Computed values

r2SCAN meta-GGA predicts that cubic Cu3Ru4O12 (Im-3) has a mean local plus induced spin moment per Cu atom of 0.45 Bohr magnetons and a mean local plus induced spin moment per Ru atom of 2.08 Bohr magnetons.

r2SCAN meta-GGA gives hexagonal GdYF6 (P-6) a mean local plus induced spin moment per Gd atom of 7 Bohr magnetons.